DFT results

Formula & Symmetry & Theory & Atomic volume [Å3/atom] \\
\hline
Pb2YNbO6 & C2/m & r2SCAN & 14.4 \\